compound & symmetry & method & result \\
\hline
Bi2ZnSnO6 & P21/c & r2SCAN meta-GGA & hole eff. mass (26° from [101]) 2.0 mₑ; m$_h$* along b 3.7 mₑ; hole eff. mass (10° from [10$\bar{1}$]) 4.0 mₑ \\
LaAs$_3$O$_9$ & #20 & r2SCAN meta-GGA & m$_h$* along b 1.7 mₑ; hole effective mass along a 2.9 mₑ \\
CsCaNdBr$_6$ & #163 & r2SCAN+rVV10 & ab-plane hole mass 6.5 mₑ; hole effective mass along [001] 2.9 mₑ \\
MgMnTe$_2$ & #115 & r2SCAN+rVV10 & ab-plane hole mass 2.1 mₑ; hole effective mass along [001] 1.6 mₑ \\
alpha-ZnP2O6 & C2/c & r2SCAN meta-GGA & hole effective mass at 14 degrees from the crystallographic c direction 3.8 mₑ; m$_h$* along b 4.7 mₑ; m* of holes at 14° from the normal to (100) 6.2 mₑ \\
Cs$_2$Gd$_2$TeS$_3$ & #156 & r2SCAN+rVV10 & ab-plane hole mass 0.57 mₑ \\
HoSeF & #62 & r2SCAN meta-GGA & m$_h$* along b 0.38 mₑ; hole effective mass along a 1.2 mₑ; hole effective mass along [001] 3.2 mₑ \\
SiO2 & Ima2 & r2SCAN meta-GGA & hole effective mass along a 2.4 mₑ; m$_h$* along b 13 mₑ; hole effective mass along [001] 16 mₑ \\
enargite Cu$_3$AsS$_4$ & - & r2SCAN meta-GGA & hole effective mass along a 0.64 mₑ; m$_h$* along b 1.2 mₑ; hole effective mass along [001] 1.4 mₑ \\
Nb3AsP6O24 & R3 & r2SCAN meta-GGA & ab-plane hole mass 6.4 mₑ; hole effective mass along [001] 6.6 mₑ \\
BaYON & Pca21 & r2SCAN meta-GGA & hole effective mass along [001] 0.77 mₑ; hole effective mass along a 2.5 mₑ \\
CrSe$_2$ & #194 & r2SCAN+rVV10 & ab-plane hole mass 1.7 mₑ; hole effective mass along [001] 0.63 mₑ \\
Cs7Cu6F19 & P21/c & r2SCAN meta-GGA & m$_h$* along b 4.7 mₑ; hole effective mass along [001] 35 mₑ \\
CoTe$_2$O$_5$ & #60 & r2SCAN+U & hole effective mass along [001] 0.41 mₑ; m$_h$* along b 1.1 mₑ; hole effective mass along a 1.2 mₑ \\
BaTlInAs$_2$ & #12 & r2SCAN+rVV10 & m* of holes at 14° from the normal to (100) 0.25 mₑ; m$_h$* along b 0.75 mₑ; hole effective mass at 14 degrees from the crystallographic c direction 0.77 mₑ \\
RbAg3Te2 & C2/m & r2SCAN+rVV10 & m$_h$* along b 0.19 mₑ; hole effective mass along [001] 2.9 mₑ; effective hole mass m$_h$ along the reciprocal axis a* 3.6 mₑ \\
Li$_2$Fe(HPO$_4$)(PO$_4$) & #4 & r2SCAN+U & hole eff. mass (12° from [101]) 2.0 mₑ; hole eff. mass (13° from [10$\bar{1}$]) 7.2 mₑ; m$_h$* along b 11 mₑ \\
C14H6CaCuN2O8 & P21/c & r2SCAN+rVV10 & m$_h$* along b 9.3 mₑ; effective mass of holes at 13° to the a-axis 32 mₑ \\
KNbS$_2$ & #194 & r2SCAN meta-GGA & ab-plane hole mass 0.67 mₑ; hole effective mass along [001] 0.42 mₑ \\
BaSmAuTe3 & Cmcm & r2SCAN+rVV10 & hole effective mass along a 0.18 mₑ; hole effective mass along [001] 0.71 mₑ; m$_h$* along b 0.74 mₑ \\
BaCu2(TeO3)2Cl2 & P21 & r2SCAN meta-GGA & m$_h$* along b 6.3 mₑ; m* of holes at 8° from the normal to (100) 8.8 mₑ; hole effective mass at 8 degrees from the crystallographic c direction 32 mₑ \\
double perovskite Sr$_2$EuSbO$_6$ & - & r2SCAN meta-GGA & m$_h$* along b 2.6 mₑ; m* of holes at 24° from the normal to (100) 2.8 mₑ; hole eff. mass (5° from [10$\bar{1}$]) 4.8 mₑ \\
LiBiIn$_2$O$_6$ & #146 & r2SCAN meta-GGA & ab-plane hole mass 4.5 mₑ; hole effective mass along [001] 3.8 mₑ \\
HgInSeI & P3m1 & r2SCAN+rVV10 & ab-plane hole mass 2.7 mₑ; hole effective mass along [001] 0.16 mₑ \\
C$_6$H$_{10}$N$_8$O$_5$ & #2 & r2SCAN+rVV10 & hole eff. mass (20° from [11$\bar{1}$]) 3.3 mₑ; hole eff. mass (30° from [101]) 7.6 mₑ \\
Tl2TbHoS4 & P2/m & r2SCAN+rVV10 & hole effective mass m$_h$* normal to the (001) plane 0.20 mₑ; m$_h$* along b 0.60 mₑ; hole effective mass along a 0.60 mₑ \\
C$_{15}$H$_9$N & #43 & r2SCAN+rVV10 & hole effective mass along [001] 0.43 mₑ; hole effective mass along a 1.5 mₑ \\
Ca$_2$ZnBiSb & #36 & r2SCAN+rVV10 & hole effective mass along [001] 0.12 mₑ; m$_h$* along b 0.50 mₑ; hole effective mass along a 0.73 mₑ \\
Rb$_3$Sr$_2$PaO$_6$ & #12 & r2SCAN meta-GGA & hole mass 9° off the ab-plane normal 3.0 mₑ; effective mass of holes at 9° to the a-axis 5.0 mₑ; m$_h$* along b 5.3 mₑ \\
K$_2$Cr$_2$NpS$_6$ & #12 & r2SCAN meta-GGA & m$_h$* along b 4.5 mₑ; hole effective mass along a 8.3 mₑ \\
KNaAs3 & Fmmm & r2SCAN+rVV10 & hole effective mass along a 0.43 mₑ; m$_h$* along b 0.44 mₑ; hole effective mass along [001] 1.0 mₑ \\
SrGe$_3$S$_4$ & #6 & r2SCAN meta-GGA & m$_h$* along b 0.80 mₑ; m* of holes at 6° from the normal to (100) 0.91 mₑ; hole effective mass at 6 degrees from the crystallographic c direction 2.6 mₑ \\